HSE run on AuCu5 (Cmmm), (100) face, t_film = 11.0 Å (remark: doubtful: it includes the strain energy of another functional's geometry) finished: surface formation energy = 1.28 J/m^2
LDA run on TiV (P4/nmm), (001) face, t_film = 6.4 Å finished: density of states within about 0.2 eV of the Fermi energy = 1.203 states/eV per atom
GGA-PBEsol run on SrCa2Cr3Ni3P6 (F222) finished: density of states within about 0.4 eV of the Fermi energy = 0.631 states/eV per atom, ΔH_mix relative to SrCrNiP2 (I-4m2) and CaCrNiP2 (I-4m2) = 11.46 meV/atom
HSE run on BeGaAlSe4 (I-4), neutral vacancy on the aluminum sublattice, cell size N_atoms = 56 finished: mean outward relaxation of the nearest neighbours around the defect = -0.065 angstrom, max. displacement of host atoms = 0.066 angstrom
HSE run on AuSn2Sb (R-3m), (10-10) face, t_film = 3.6 Å finished: computed bandgap energy = 0.00 eV
r²SCAN+rVV10 run on GeBi2Se4 (R-3m), 2D slab, 2 layers thick finished: VBM depth below vacuum = 5.64 eV
r²SCAN run on TiRuAgAl (I-4m2) finished: V/N = 15.1 Å^3/atom
vdW-DF-cx run on D022 VPt3, (100) face, t_film = 3.8 Å (remark: doubtful: it includes the strain energy of another functional's geometry) finished: surface formation energy = 2.77 J/m^2
TM run on alpha-tungsten diphosphide, silver substituting for tungsten, 6.25% Ag doping finished: density of states within about 0.4 eV of the Fermi energy = 0.345 states/eV per atom
HSE run on ZrRhCuSi2 (I-4m2) finished: density of states within about 0.2 eV of the Fermi energy = 0.347 states/eV per atom
r²SCAN+SOC run on MgTi2Rh3 (P4/mmm), neutral Ti-on-Rh antisite (next to 4 Mg, 6 Rh and 4 Ti), 24-atom cell finished: density of states within about 0.4 eV of the Fermi energy = 0.754 states/eV per atom
AM05 run on Cs2GeBr4ClI (I4mm) finished: hole effective mass (harmonic mean over directions) = 0.935 m₀
GGA-PBEsol run on CuAuO2 (P63/mmc) finished: computed bandgap energy = 0.00 eV
r²SCAN run on Au3SnBi3, (10-11) film, about 14 Å thick (on the ordered crystal's own axes), with Pb for the outermost Bi finished: workfunction = 3.74 eV
HSE run on ordered Mg0.5Cd0.25Hg0.25Te (I-4), phosphorus substituting for tellurium, 1/16 substitution (remark: doubtful: it includes the strain energy of another functional's geometry) finished: substitutional energy = 2.24 eV
PET-MAD-S 1.6 (machine-learned potential) run on ordered ScSe0.8S0.2 (I4/m) (remark: without LO-TO splitting) finished: highest optical phonon frequency at Γ = 328 cm^-1